Computed values

crystal, symmetry, theory, remark, "conductivity-to-relaxation-time ratio (undoped, a direction, 300 K) [×10¹⁸ per Ω m s]", "conductivity-to-relaxation-time ratio (undoped, a direction, 600 K) [×10¹⁸ per Ω m s]", "conductivity-to-relaxation-time ratio (undoped, a direction, 900 K) [×10¹⁸ per Ω m s]", intrinsic σ/τ along c at 300 K [×10¹⁸ per Ω m s], intrinsic σ/τ along c at 600 K [×10¹⁸ per Ω m s], intrinsic σ/τ along c at 900 K [×10¹⁸ per Ω m s]
Hg1 S1, "P63/m, no. 176", r2SCAN + SOC, "The undoped crystal's own electrons and holes change the coefficient by 10 μV/K or more up to 10¹⁸ per cm³ at 300 K, up to 10¹⁹ at 600 K and up to 10²⁰ at 900 K, and the second set's often at heavier doping and lower temperature too. Those values, of which some even have their sign reversed, hang on the gap, and on giving electrons and holes the same relaxation time. r2SCAN usually makes a gap too narrow. HSE06 gives these bands a gap of 0.67 eV", 0.065, 0.44, 1.1, 0.50, 2.4, 4.7